Simulation summary

When Ca$_{3}$HfO$_{9}$Sc$_{2}$ (P$\bar{3}$m1) is calculated with r2SCAN, the density is 4.336 g/cm³, the mean distance to the nearest neighbour is 2.152 Å, the lattice constant a is 5.743 Å, the lattice constant c is 7.142 Å and the mean distance from the Ca site to its 12 nearest neighbours is 2.885 Å.
We ran PET-OMAD-S (machine-learned potential) on CCaSc$_{2}$Sn (P4/mmm) and found that its formation energy is -0.65 eV per atom.
We ran rev-vdW-DF2 on Hf$_{3}$PtS$_{4}$Te$_{4}$ (P2/m) and found that its density of states within about 0.4 eV of the Fermi level is 0.336 states/eV per atom.
When CuNi (Pmma) is calculated with TM, the formation energy is 0.06 eV per atom.
We ran PBEsol on Bi2RuCoO6 (C2/m) and found that its density of states within about 0.2 eV of the Fermi level is 0.546 states/eV per atom, its spin polarisation near the Fermi level is 0.44 % and its largest spin moment on one atom is 0.655 μB.
We ran PBEsol on KCN5O2 (Cc) (-1.5% biaxial strain in the (001) plane, other dimensions held) and found that its energy relative to the unstrained cell is 1.291 meV/atom and its mean in-plane stress, positive in tension is -0.591 GPa.
We ran LDA on BiCrI$_{6}$ (C2) (remark: doubtful: it includes the strain energy of another functional's geometry) and found that its formation energy is -0.96 eV per atom.
When wurtzite CdSe (+2.4% uniaxial deformation along [1$\bar{1}$00], cell otherwise fixed) is calculated with MACE-MPA-0+D3(BJ) (machine-learned potential), the energy relative to the unstrained cell is 3.073 meV/atom and the uniaxial stress, positive in tension is 1.404 GPa.
When AgGa$_{2}$NaS$_{4}$ (I$\bar{4}$2m) is calculated with HSE12s, the computed band gap is 2.51 eV.
When Au$_{8}$Fe$_{2}$Nb (C2/m) (same cell size and shape as NbFe$_{2}$Pd$_{8}$) is calculated with HSE06, the computed band gap is 0.00 eV.
When Co$_{4}$Fe$_{3}$Si (I4/mmm) is calculated with PBEsol, the lowest optical phonon at the zone centre (negative if imaginary) is 184.8 cm⁻¹.
We ran PET-OMat-S (machine-learned potential) on Fe$_{2}$NbNi$_{5}$ (I4/mmm) and found that its lowest optical phonon at the zone centre (negative if imaginary) is 96.94 cm⁻¹.